Calculated properties

According to r2SCAN+U, Ca2ScMoO6 [P2_1/c] has an electron effective mass of 1.10 mₑ.
According to r²SCAN, CaCu2In3 [P6/mmm] has a Vzz at the Ca nucleus of 1.10 ×10²¹ V/m², a (Vxx − Vyy)/Vzz at the Ca site of 0.00, a size of the Ca NMR quadrupolar coupling CQ of 1.09 MHz, a maximum calcium nuclear quadrupole resonance (NQR) frequency of 0.233 MHz, a Vzz at the Cu nucleus of -0.53 ×10²¹ V/m² and a (Vxx − Vyy)/Vzz at the Cu site of 0.00.
At the r²SCAN level, C36 ScFe2 [P63/mmc] shows a Pugh ratio (K/G) of 1.86, a speed of sound (longitudinal) of 5.74 km/s, a vt of 3.21 km/s, a mean sound velocity vm of 3.57 km/s, a Debye characteristic temperature of 436 K and a minimal lattice thermal conductivity (k_min) of 1.1 W m-1 K-1.
At the r2SCAN+rVV10 level, Pr3OsI3 [P2_1/m] shows an electron DOS mass mde of 2.0 mₑ, an effective density of states for electrons at T = 300 K of 6.9e+19 per cm³, a splitting between the lowest and second-lowest conduction bands of 0.06 eV, an effective mass of a hole (m*h) of 0.63 mₑ, a hole DOS mass mdh of 2.3 mₑ and a Nv at 300 K of 8.8e+19 per cm³.